Calculated properties

## tetragonal CoNi6Ga(201) surface [#123]
r2SCAN results
E_vac − EF: 4.92 eV

## hexagonal moly disulfide (MoS2) [#187]
HSE06 with spin-orbit coupling results
HSE06 lowest direct band gap minus fundamental band gap, both including spin–orbit coupling: 0.29 eV